Computed values

compound	case	method	remark	result
amorphous In2O3	interstitial Ni, mean over sites	DFT-HSE06	this method failed its lab check; a learned potential made the glass; only 1 of 6 sites gave a value	effective correlation energy U (charge +1) 0.28 eV
a-Zr₁₈.₁₈Al₁₈.₁₈O₆₃.₆₄	arsenic incorporated on the aluminum site, mean of the individual site values	DFT-HSE06	this method failed its lab check; a learned potential made the glass	effective correlation energy U (charge +1) -1.33 eV; effective correlation energy U (charge 0) 2.85 eV
amorphous Sc2O3	Si on Sc's site, mean over sites	DFT-HSE06	this method failed its lab check; a learned potential made the glass; only 1 of 6 sites gave a value	effective correlation energy U (charge 0) -1.38 eV
a-Hf₁₂.₅Al₂₅O₆₂.₅	oxygen vacancy defect, mean of the individual site values	DFT-HSE06	this method failed its lab check; a learned potential made the glass; only 6 of 12 sites gave a value	effective correlation energy U (charge -1) 0.25 eV
amorphous SiO2	Se on O's site, mean over sites	DFT-HSE06	this method failed its lab check; a learned potential made the glass; HSE06 spreads holes too much in silica	effective correlation energy U (charge +1) 1.45 eV; effective correlation energy U (charge 0) 5.44 eV
a-Al₂₅Si₁₂.₅O₆₂.₅	tungsten incorporated on the aluminum site, mean of the individual site values	DFT-HSE06	this method failed its lab check; a learned potential made the glass; HSE06 spreads holes too much in silica	effective correlation energy U (charge +1) 1.24 eV; effective correlation energy U (charge 0) 0.74 eV
amorphous HfSiO4	Ga on Si's site, mean over sites	DFT-HSE06	this method failed its lab check; a learned potential made the glass; only 3 of 6 sites gave a value	effective correlation energy U (charge -2) -0.98 eV
a-Hf₃₃.₃₃O₆₆.₆₇	iridium incorporated on the hafnium site, mean of the individual site values	DFT-HSE06	this method failed its lab check; a learned potential made the glass	effective correlation energy U (charge 0) 0.73 eV; effective correlation energy U (charge -1) 1.30 eV; effective correlation energy U (charge -2) -0.07 eV